DFT results

vacancy-compensated Gd-doped HfO2 (monoclinic, P21/c) with 12.5% Gd on cation sites and 3.12% vacancies on O sites, clamped to the polar phase's (001) plane at 0% biaxial strain, in its own lowest orientation, one quasi-random Hf28Gd4O62 cell
functional: r2SCAN+rVV10
average bond distance of Gd to its bonded neighbors: 2.307 Å